DFT results

Y3Cu4Ge4 (space group Immm, no. 71), r2SCAN-optimized geometry with lattice parameters a < b < c; r2SCAN + Boltzmann transport with a constant relaxation time (remark: this method missed its lab check on Hall coefficients for a constant mean free path; so anisotropic that a polycrystal's value can lie far from the mean); ordinary Hall coefficient R0 at 295 K in a weak field parallel to a (negative for electron-like carriers) 4.88 ×10⁻¹⁰ m³/C; low-field Hall coefficient R0 for H ∥ b at T = 295 K 1.09 ×10⁻¹⁰ m³/C; normal Hall coefficient at 295 K in a weak magnetic field parallel to c (negative for n-type conduction) 9.10 ×10⁻¹⁰ m³/C; direction-averaged initial slope dρ_H/dB of the ordinary Hall resistivity at 295 K (negative if electron-like) 5.02 ×10⁻¹⁰ m³/C
low-k organosilicate glass (SiCOH) with a 2:3 CH3:Si ratio (Si27C18O45H54 supercell), reaction Si-CH3 + HBr → Si-Br + CH4 of one molecule with one Si-CH3 bond, attack on Si bonded to 3 O and 1 C, cleaving one 1.85 Å bond to C that carries 3 H and 1 Si, at 111°, 111° and 111° to that bond, site chosen for low product energy; r2SCAN+rVV10 (remark: this method missed its lab check on reaction energies; the glass is a bond-switching model); reaction Gibbs energy including by-product desorption to the gas phase at 25 °C and 1 bar of each gas -0.99 eV; reaction Gibbs energy including by-product desorption to the gas phase at 400 °C and 1 bar of each gas -0.95 eV; reaction Gibbs energy including by-product desorption to the gas phase at 900 °C and 1 bar of each gas -0.86 eV
baddeleyite-type hafnium oxide, Al dopant on a Hf site, defect charge -1, conc. 1E20 cm-3, w/o free-carrier scattering, directional avg.; PBEsol (partly with r2SCAN force constants) + T-matrix and Boltzmann transport (remark: the same calculation in r2SCAN missed its lab check on dopants that give free carriers; the defect's scattering is probably a little low; the host's anharmonic force constants fit less well than usual); lattice thermal conductivity at room temperature with defect scattering from force-constant changes only 10.5 W/m-K
Ir substituting for Ta in amorphous TaB2, mean of the per-site values; PBEsol on r2SCAN geometries (remark: not checked against measurements; a learned potential made the glass); formation energy of the substitutional atom, bulk Ir and Ta references 1.70 eV
aqueous Si(SiH3)F2-H + H2O reaction (Si-H cleavage, Si cluster model), pure water, 3 explicit water molecules added, via the associative pathway; PBE0-D3(BJ)/SMD//B3LYP-D4 (remark: this method missed its lab check); Gibbs free energy barrier at 25 °C (largest rise from the reactants or any preceding minimum) 53.8 kJ mol⁻¹; log₁₀(k_TST/s⁻¹) per bond (pure H₂O, 25 °C) 3.4
diamond-cubic Ge (space group Fd-3m), Co on Ge's site, net spin 2 μB at charge -1 and 3 μB at charge -2; DD-r2SCAN (remark: depends on the cell's size; this level is far from its measurements); (−/2−) defect level above the top of the valence band 0.34 eV; (−/2−) defect level below the bottom of the conduction band 0.37 eV [measured: Ge (Fd-3m): defect level above the valence band = 0.25 eV (for Co, double acceptor, first ionization level), defect level below the conduction band = 0.3 eV (for Co, double acceptor, doubly charged A2-)]
amorphous Al2O3 with 7.2 OH per nm², reaction C3H7Cl2Si* + H2 → C3H8Cl2Si + H* at a full inhibitor layer of trichloro(propyl)silane (bound by Si(nPr)Cl3 + H* → SiC3H7Cl2* + HCl; 2.7 per nm²), 1.11 nm² cell; r2SCAN+rVV10 (remark: this method missed its lab check on layers' densities and losses; a higher saddle may lie on the way; one patch of a glass that a learned potential made; other bonds change too; the slab has a lower form); activation energy from the adsorbed state 2.09 eV; apparent barrier (transition state vs. separated reactants) 1.97 eV
AlClF2 adsorbed on Al-terminated γ-TiAl(110); detailed balance with unit sticking on r2SCAN+rVV10//rev-vdW-DF2 (remark: the same calculation in rev-vdW-DF2 missed its lab check on binding energies; the slab's lower magnetic state isn't used); log10 of the rate constant for desorption in s⁻¹ at 200 °C -8.5; log10 of the rate constant for desorption in s⁻¹ at 300 °C -4.1; log10 of the rate constant for desorption in s⁻¹ at 400 °C -1.0
HfF4(100) surface with one added formula unit of HfF4, reaction Hf* + F* + H(Me2amd)(g) → Hf(Me2amd)* + HF(g) (Me2amd = N,N'-dimethylacetamidinate) at the added Hf atom (originally bonded to 6 F), 1.52 nm² slab cell; HSE06-D3(BJ)//r2SCAN+rVV10 (remark: not checked against measurements); reaction energy of ligand uptake -0.68 eV
gaseous CoO2⁻, quintet, anion of: cobalt dioxide; ωB97X-D3(BJ); ZPE 0.119 eV
non-crystalline In-Ga oxide of metal composition In:Ga = 1:1, Ga atom (bonded to 5 O; 3.16 Å from the defect) at an O vacancy (charge +2; the missing O was bonded to 1 In and 2 Ga; nearest metals Ga at 1.7 Å, Ga at 1.8 Å, In at 2.1 Å, Ga at 3.0 Å and Ga at 3.2 Å); HSE06 on r2SCAN geometries (remark: such values missed their lab check; a learned potential made the glass); NQCC C_Q for Ga-71 14.3 MHz
YCu2Ge2 (space group I4/mmm, no. 139), relaxed using the r2SCAN functional; r2SCAN + spin-orbit coupling; Sharvin conductance per unit area through the (001) plane 0.413 ×10¹⁵ S/m²; Sharvin conductance per unit area through the (100) plane 0.418 ×10¹⁵ S/m²; Sharvin conductance per unit area through the (110) plane 0.402 ×10¹⁵ S/m²; Sharvin conductance per unit area through the (101) plane 0.421 ×10¹⁵ S/m²; Sharvin conductance per unit area through the (111) plane 0.407 ×10¹⁵ S/m²
clean NiAl(110), surface Al atom (bonded to 6 Ni and 4 Al, and to O of the adsorbate; 0.1 Å above the adsorbate-free surface's top heavy atom; one of 2 alike) beside intact adsorbed HCOOH, adsorbed at a surface density of 1.08 × 10¹⁴ per cm²; PBEsol ΔSCF on r2SCAN+rVV10 geometries (remark: its lab check passed, but had no case like this; its calibration, in a metal, may not carry over); Al 2p3/2 XPS peak position on a Fermi-referenced binding-energy scale calibrated with one measured line 72.69 eV
monoclinic zirconia (space group P2_1/c, no. 14), O monovacancy paired with a N dopant on an O site, charge 0, spin 1/2, on the O site with 4 Zr at a mean 2.21 Å and the O site with 3 Zr at a mean 2.09 Å, about C1 symmetry, nucleus: Zr with 6 O at 2.04 to 2.27 Å, with the most spin; r2SCAN on HSE06 geometries; net unpaired spin inside the atomic Voronoi polyhedron 0.295 electrons
4H-silicon carbide (space group P6_3mc, no. 186), K dopant on a Si site, Wyckoff 2a site, 4-fold coordinated by C, mean neighbour distance 1.88 Å; DFT (r2SCAN); nearest-neighbour K–C distance, charge state -1 2.31 Å; K off-site displacement, q = -1 0.16 Å; nearest-neighbour K–C distance, charge state -2 2.27 Å; K off-site displacement, q = -2 0.17 Å; nearest-neighbour K–C distance, charge state -3 2.35 Å; K off-site displacement, q = -3 0.02 Å
gaseous MoF4(NHtBu), name: (tert-butylamido)tetrafluoromolybdenum; ωB97M-V//ωB97X-D3(BJ) (remark: not checked against measurements); IP_ad 8.84 eV
product complex of the gas-phase ligand exchange Ti(CH3)2Cp2 + AlH3 → TiH(CH3)Cp2 + AlH2(CH3), S = 0; ωB97X-D3(BJ); S − S(separated reactants) at 298 K and 1 bar -133.9 J/(mol K); internuclear distance R(Ti–Al) of the additional bond between the two reactant fragments 3.31 Å; order of the additional titanium-aluminum bond between the two reacting species from Mayer analysis 0.22; total Hirshfeld charge of the reactant 1 fragment 0.19 e
c-silicon, substitutional Pt, q = +1, 1 unpaired spin, without phonon-carrier scattering; PBEsol (partly with r2SCAN force constants) + T-matrix and Boltzmann transport (remark: the same calculation in r2SCAN missed its lab check on dopants that give free carriers; leaves out scattering by the defect's spin or reorientation; rough, as its electronic state depends on the k-points); n_defect for a 10% reduction in κL at room temperature 6.5e+17 cm^-3; n_defect for a 50% reduction in κL at room temperature 2.3e+19 cm^-3
clean alpha-phase MoO3(010) substrate after H2O adsorption, adsorbed without dissociation, 0.77/nm²; rev-vdW-DF2//r2SCAN+rVV10; Ead (negative values indicate attraction to the surface) -0.25 eV
*CH3C(O)2CHC(CH3)O → *CH3C(O)2CHC(CH2)O + *H over Mo(111); harmonic transition-state theory on rev-vdW-DF2 (remark: this method missed its lab check on barriers); log10 kf(200 °C) in s⁻¹ 11.6; log10 kf(300 °C) in s⁻¹ 11.8; log10 kf(400 °C) in s⁻¹ 11.9; base-10 logarithm of the per-site reverse rate constant in s⁻¹ at 300 °C and unit coverages 8.0
zinc blende gallium arsenide (space group F-43m, no. 216), Ag dopant on a Ga site; DD-RSH-CAM (remark: spin-orbit coupling matters here, and is left out; may be too deep; less sure for a partly filled d or f shell); (0/−) defect level above the top of the valence band 0.37 eV; (0/−) defect level below the bottom of the conduction band 1.20 eV; (−/2−) defect level above the top of the valence band 0.77 eV; (−/2−) defect level below the bottom of the conduction band 0.80 eV [measured: GaAs (F-43m): defect level above the valence band = 0.23 eV (for Ag, acceptor, substitutional, DLTS), defect level above the valence band = 0.238 eV (single crystal, for Ag, acceptor), defect level above the valence band = 0.238 eV (for Ag, acceptor, second of two levels)]
gaseous Fe(CO)3(CNMe)⁻, doublet, anion of: tricarbonyl(methyl isocyanide)iron; ωB97X-D3(BJ); highest Hirshfeld spin population on one carbonyl ligand 0.05; Hirshfeld spin population on the methyl isocyanide ligand -0.02
GaN (wurtzite), Gd content 41.7% of cation sites, zero pressure, one Ga28Gd20N48 SQS; r2SCAN+rVV10 (remark: this method missed its lab check); εxx^∞ (x ⊥ c) 6.42; electronic contribution-only relative permittivity ε∞,33, 3 ∥ c 6.40
zinc blende Si0.5Ge0.5 (space group F-43m, no. 216), Hf_i diffusion, an ordered alloy, path: the lowest for long-range travel, charge 0; hybrid DFT (HSE06) (remark: a change of spin could lower the barrier; not checked against measurements); lowest principal value of the elastic dipole difference, saddle point minus orientation-averaged ground state (positive = expansive) 0.3 eV; intermediate principal value of the saddle-point elastic dipole tensor relative to the orientation-averaged ground state (positive = expansive) 4.3 eV; maximum eigenvalue of the elastic dipole difference P_saddle − ⟨Pgs⟩, with ⟨ ⟩ the average over orientations (positive = expansive) 16.4 eV
loss of one Cl atom from adsorbed RhCl(PF3)2 to the Rh(111) surface, leaving Rh(PF3)2* and Cl*, at a NH precoverage of 3.8 per nm², slab cell with a surface area of 1.57 nm²; harmonic transition-state theory on r2SCAN+rVV10//rev-vdW-DF2 (remark: the same calculation in rev-vdW-DF2 missed its lab check on clean surfaces' barriers; the slab's lower magnetic state isn't used; may be too fast, as any rise to the separated fragments isn't counted); log10 of the probability of reaction per impinging gas molecule at 300 °C, provided the layer does not block it 0.0
Cu2O(100) with bridging OH at an areal density of 5.6/nm², standing in for copper's native oxide, TiCl4 adsorbed, in-plane cell area 1.43 nm²; r2SCAN+rVV10 (remark: includes a rearrangement of the surface); nearest-neighbor distance from the molecule's Ti to surface O 1.85 Å; nearest-neighbor distance from the molecule's Cl to surface Cu 2.24 Å; nearest-neighbor distance from the molecule's Cl to surface H 2.26 Å; maximum relative elongation of the molecule's Ti–Cl bonds on adsorption 13 %; Q_Bader(adsorbate) -0.25 e
clean Ru(0001), reaction Ru(EtCp)(dmpd) → C14H19Ru* + H* (by C-H scission; Ru(EtCp)(dmpd) = (2,4-dimethylpentadienyl)(ethylcyclopentadienyl)ruthenium) at a full inhibitor layer of butylphosphonic acid (bound by BuPO3H2 → PC4H10O3* + ½ H2; 5.7 per nm²), less one molecule per cell,, in-plane cell area 1.57 nm²; r2SCAN+rVV10 (remark: an unconfirmed saddle; the reference layer relaxed to a lower form); interatomic distance between the reacting carbon and hydrogen atoms at the transition state 1.75 Å; interatomic distance between the reacting hydrogen and ruthenium atoms at the transition state 2.90 Å; interatomic distance between the reacting carbon and ruthenium atoms at the transition state 4.05 Å
polar orthorhombic ZrO2 (space group 29) with cation-site Mg at 3.12% and compensating O vacancies on 1.56% of the O sublattice, +3% biaxially strained (001) film, disorder represented by a single Zr31MgO63 SQS, concerted polarization flip along the tetragonal pathway; r2SCAN+rVV10 (remark: not checked against measurements; the tetragonal structure is no minimum here, so the path may pass by others); ΔE(reversed − initial), same dopant site occupancy 7.9 meV per formula unit; half the switched polarization along c 36.6 μC/cm²
O vacancy near the interface of monoclinic HfO2(001) on amorphous SiO2, 0.2 Å into the monoclinic HfO2 from interface 1, total charge 0, reaction: the O vacancy + H2 → 2 H on its cations; r2SCAN + harmonic transition-state theory (remark: one path at one site in one model; only H's modes are counted; no tunnelling; not checked against measurements); KIE (kH/kD) of the forward reaction at 125 °C 1.7; KIE (kH/kD) of the forward reaction at 400 °C 1.9; factor by which the reverse reaction is faster with hydrogen than with deuterium at 125 °C 1.8; factor by which the reverse reaction is faster with hydrogen than with deuterium at 400 °C 1.6
the reaction OSiO* → SiO* + O* on Ni-terminated δ-Ni2Si(100) (axes b < a < c); RPBE//rev-vdW-DF2; reaction barrier measured from the adsorbed reactant 0.79 eV
In–Sb bond cleavage in InCl2(H2O)-SbH2 (a cluster model of InSb) by OH⁻ in aqueous solution, hydrolysis in 1 M etchant with 3 extra explicit solvent waters; r2SCAN-D4/SMD//B3LYP-D4 (remark: this method missed its lab check; includes the metal's uptake of water; the metal may hold too few waters); Gibbs energy change ΔG for forming the prereaction complex from the separated reactants at 25 °C -37.1 kJ mol⁻¹; Gibbs energy of the intermediate relative to the separated reactants (with the bond broken and no new group other than water on the metal, 25 °C) 64.3 kJ/mol; ΔG‡(TS2, H transfer) measured from the separated reactants at 25 °C 71.0 kJ mol⁻¹; Gibbs energy ΔG of the post-reactive complex relative to the reactants at infinite separation (25 °C) 16.8 kJ mol⁻¹
zirconium carbide(111) slab (space group Fm-3m, no. 225), 16.3 Å slab, relaxed (1×1) cell, cleaved between planes 1.36 Å apart, Zr- and C-terminated faces, C atom 1.07 Å below the topmost atom of the C-terminated face; DFT (r2SCAN) (remark: may depend on the slab's thickness; r2SCAN probably overstates the clean faces' magnetism); outward displacement from the ideal bulk position -1.85 Å; in-plane displacement from the bulk position 0.94 Å; Bader charge -1.29 e; closest C–C separation 1.332 Å; on-site magnetic moment m 0.02 μ_B